DFT results

When CH2_ad on the molybdenum (110) facet already bearing Cp ligands at a surface density of 2.3 nm⁻² (1.75 nm² of surface per periodic cell) is calculated with RPBE//rev-vdW-DF2 (remark: the same calculation in rev-vdW-DF2 missed its lab check on clean surfaces; the clean surface's cell may differ in width), the shift in adsorption energy vs. the clean surface (positive if weaker) is 0.19 eV.